Simulation summary

r2SCAN meta-GGA predicts that a neutral aluminum vacancy (Vac_Al) in AlSnV₆ [Pm3̄, No. 200] (32-site supercell) has an electronic density of states near the Fermi level (within about 0.4 eV) of 1.232 states/eV per atom.